formula & space group & case & method & remark & relative energy vs. the Pmm2 ordering with 46% heteroatomic pairs [meV/atom] \\
\hline
monoclinic YScIn$_2$N$_4$ & #5 & - & DFT (LDA) & doubtful: it includes the strain energy of another functional's geometry & 12.50 \\
YScAl2N4 & Pmm2 & Pmm2 order with 62% unlike pairs & DFT-r2SCAN & doubtful: it includes the strain energy of another functional's geometry & 102.0 \\